Simulation summary

At the transition-state theory on ωB97M-V//r2SCAN+rVV10 level, the reaction NH2* + phenol → OPh* + NH3 on amorphous Si3N4 with 4.3 NH2 and 4.3 NH per nm² (1.16 nm² cell, gas at 10 Pa) (remark: r2SCAN+rVV10 missed its lab check on sticking probabilities; its edge-sharing tetrahedra may be unusually reactive; one patch of a glass that a learned potential made; the slab has a lower form; with estimated vibrations) shows a log10 of the net rate per site in s⁻¹, ignoring competing reactions (150 °C) of -4.4, a log10 of the net rate per site in s⁻¹, ignoring competing reactions (250 °C) of -3.8, a log10 of the net rate per site in s⁻¹, ignoring competing reactions (350 °C) of -3.4 and a log10 of the net rate per site in s⁻¹, ignoring competing reactions (450 °C) of -3.1.

According to transition-state theory on ωB97M-V//r2SCAN+rVV10, the reaction O-H* + Ru(cymene)(chd) → O-Ru(cymene)(chd·H)* (Ru(cymene)(chd) = (1,3-cyclohexadiene)(p-cymene)ruthenium) at a full inhibitor layer of (dimethylamino)trimethylsilane (bound by SiMe3(NMe2) + H* → SiC3H9* + C2H7N; 2.8 per nm²) on amorphous SiO2 with 4.1 OH per 100 Å² of surface (1.45 nm² supercell, gas pressure 10 Pa) (remark: not checked against measurements; a spectator ligand has slipped on or left its metal; one patch of a glass that a learned potential made; the product can fall back, so it assumes a further step that takes 1 s; the slab has a lower form; with estimated vibrations) has a log10 of the net rate per site in s⁻¹, ignoring competing reactions (150 °C) of -33.5, a log10 of the net rate per site in s⁻¹, ignoring competing reactions (250 °C) of -29.6 and a log10 of the net rate per site in s⁻¹, ignoring competing reactions (350 °C) of -27.4.

According to transition-state theory on rev-vdW-DF2//r2SCAN+rVV10, the reaction [C2H5O]* + Hf(OtBu)4 → OtBu* + [C2H5O]Hf(OtBu)3 (Hf(OtBu)4 = tetrakis(tert-butoxo)hafnium) at a full inhibitor layer of ethanol (bound by EtOH → C2H5O* + ½ H2; 5.7 per nm²) on bare Ru(0001) slab (1.57 nm² supercell, gas pressure 10 Pa) (remark: not checked against measurements; from a constrained structure, not a true saddle; the final products' energy is unknown; with estimated vibrations) has a log10 of the net rate per site in s⁻¹, ignoring competing reactions (150 °C) of -47.6, a log10 of the net rate per site in s⁻¹, ignoring competing reactions (250 °C) of -39.6 and a log10 of the net rate per site in s⁻¹, ignoring competing reactions (350 °C) of -34.0.

At the transition-state theory on r2SCAN+rVV10 level, the reaction F* + MoOCl4 → Cl* + MoOFCl3 on amorphous Al2O3 with 7.2 × 10¹⁴ F atoms/cm² (1.11 nm² supercell, gas pressure 10 Pa) (remark: this method missed its lab check on sticking probabilities; a lower path may exist; includes a rearrangement of the surface; one patch of a glass that a learned potential made; the slab has a lower form) shows a log10 of the net rate per site in s⁻¹, ignoring competing reactions (150 °C) of 0.2, a log10 of the net rate per site in s⁻¹, ignoring competing reactions (250 °C) of 0.5, a log10 of the net rate per site in s⁻¹, ignoring competing reactions (350 °C) of 0.2 and a log10 of the net rate per site in s⁻¹, ignoring competing reactions (450 °C) of 0.0.